Simulation summary

formula; space group; system; method; remark; result; measured
silver tantalate; Pm-3m, cubic; (001)-plane biaxial strain: +4.5%; LDA; -; hole effective mass (harmonic mean over directions) 1.528 mₑ; -
zirconium titanate; C2, monoclinic; same cell size and shape as ZrSnO₄; GGA-PBEsol; -; hole effective mass (harmonic mean over directions) 1.502 mₑ; -
rubidium tantalum niobium oxide (Rb₂TaNbO₆); P4/mmm, tetragonal; -; GGA-PBE; doubtful; hole effective mass (harmonic mean over directions) 1.488 mₑ; -
indium gallium aluminum nitride (InGaAlN₃); P3m1, trigonal; -; AM05; -; hole effective mass (harmonic mean over directions) 0.517 mₑ; -
yttrium niobate; P-4m2, tetragonal; at 15 GPa; vdW-DF; -; hole effective mass (harmonic mean over directions) 1.299 mₑ; -
LuZn₃PAs₂; P-6m2, hexagonal; -; PBEsol+U; doubtful; hole effective mass (harmonic mean over directions) 0.273 mₑ; -
In2Al3P2As3; R3m; -1.5% biaxial strain in the (11-20) plane, other dimensions held; RPBE; -; "hole effective mass (harmonic mean over directions) 0.240 mₑ; elastic strain energy 5.405 meV/atom; average in-plane stress (tensile positive) -2.363 GPa"; -
CsGeFI₂; Pm, monoclinic; -; GGA-PBEsol; -; hole effective mass (harmonic mean over directions) 0.224 mₑ; -
zirconium tetraiodide; P2/c, monoclinic; at 6 GPa; LDA; -; hole effective mass (harmonic mean over directions) 0.383 mₑ; -
W₄Se₃Te₅; P3m1, trigonal; (0001)-plane biaxial strain: +1.6%; GGA-PBE; -; hole effective mass (harmonic mean over directions) 1.135 mₑ; -
Pb2ScTaO6; Amm2; -; GGA-PBE; -; hole effective mass (harmonic mean over directions) 0.630 mₑ; -
Sn₃GeSi₂N₈; Pm, monoclinic; (001)-plane biaxial strain: +2%; GGA-PBEsol; doubtful; hole effective mass (harmonic mean over directions) 5.834 mₑ; -
AlBNP; P-6m2, hexagonal; -; PBE+D3(BJ); -; hole effective mass (harmonic mean over directions) 1.001 mₑ; -
Zr5SiN8; F-43m; -; GGA-PBEsol; -; "hole effective mass (harmonic mean over directions) 0.725 mₑ; Hill shear modulus 88.22 GPa; Young's modulus (Voigt–Reuss–Hill average) 233.8 GPa; elastic modulus C11 350.9 GPa; elastic modulus C12 158.9 GPa"; -
scandium indium oxide (ScInO₃); R3c, rhombohedral; -; GGA-PBEsol; -; "hole effective mass (harmonic mean over directions) 1.846 mₑ; Hill shear modulus 70.69 GPa; Young's modulus (Voigt–Reuss–Hill average) 186.9 GPa; elastic modulus C11 294.8 GPa; elastic modulus C12 154.0 GPa"; -
GeGa₂Sb₂S₇; P3m1, trigonal; -; GGA-PBE; -; hole effective mass (harmonic mean over directions) 0.676 mₑ; -
SnGe3Se4; Pm; -0.75% biaxial strain in the (001) plane; LDA; -; hole effective mass (harmonic mean over directions) 0.365 mₑ; -
KNbS3; R3m; -; GGA-PBE; -; hole effective mass (harmonic mean over directions) 0.681 mₑ; -
lithium tantalum niobium oxide (Li₂TaNbO₆); R-3, rhombohedral; (0001)-plane biaxial strain: +1%; GGA-PBEsol; -; "hole effective mass (harmonic mean over directions) 1.826 mₑ; elastic strain energy 1.361 meV/atom; average in-plane stress (tensile positive) 2.406 GPa"; -
scandium lutetium tantalum oxide (ScLuTa₂O₈); P2, monoclinic; -; GGA-PBE; doubtful; hole effective mass (harmonic mean over directions) 2.232 mₑ; -
silicon carbide; P-6m2, hexagonal; +1% uniaxial strain parallel to [1-100]; rev-vdW-DF2; doubtful; hole effective mass (harmonic mean over directions) 0.727 mₑ; unstrained SiC (alpha, wurtzite, P63mc): hole mass = 1 m_e (300 K)
Ga₅P₄As; R3m, rhombohedral; -; GGA-PBEsol; -; "hole effective mass (harmonic mean over directions) 0.194 mₑ; Hill shear modulus 50.96 GPa; Young's modulus (Voigt–Reuss–Hill average) 126.5 GPa; elastic modulus C11 158.2 GPa; elastic modulus C12 48.09 GPa"; -
sodium silver bismuth sulfide (Na₂AgBi₃S₆); C2/m, monoclinic; (001)-plane biaxial strain: -0.5%; GGA-PBE; -; "hole effective mass (harmonic mean over directions) 0.516 mₑ; elastic strain energy 0.332 meV/atom; average in-plane stress (tensile positive) -0.451 GPa"; -
NaKGeF6; F-43m; -; r²SCAN; doubtful; hole effective mass (harmonic mean over directions) 4.591 mₑ; -
GeZn4O5; R3m; -; GGA-PBE; doubtful: the gap is so narrow that the bands may be inverted; hole effective mass (harmonic mean over directions) 3.144 mₑ; -
Cs₂Tl₂Br₃Cl₃; Fmm2, orthorhombic; -1.6% uniaxial strain parallel to [010]; r2SCAN+D4; -; hole effective mass (harmonic mean over directions) 0.481 mₑ; -
Cs2NaBiCl6; P4/mmm; at 8 GPa; r²SCAN; -; hole effective mass (harmonic mean over directions) 0.494 mₑ; -
Li8S3O; Pm-3m; +2.25% biaxial strain in the (001) plane; r²SCAN; doubtful; hole effective mass (harmonic mean over directions) 0.826 mₑ; -
Hf₃GeO₈; Pmm2, orthorhombic; same cell size and shape as Hf₃SnO₈; GGA-PBE; doubtful; hole effective mass (harmonic mean over directions) 1.967 mₑ; -
magnesium tin oxide (MgSn₃O₄); Cm, monoclinic; -; GGA-PBE; doubtful; hole effective mass (harmonic mean over directions) 1.458 mₑ; -
W₂Mo₂Se₇Te; P3m1, trigonal; (0001)-plane biaxial strain: -1.5%; PBE+D3(BJ); -; "hole effective mass (harmonic mean over directions) 1.750 mₑ; elastic strain energy 6.666 meV/atom; average in-plane stress (tensile positive) -3.485 GPa"; -
MgCdZrGeO₆; R3, rhombohedral; -; GGA-PBE; -; hole effective mass (harmonic mean over directions) 2.027 mₑ; -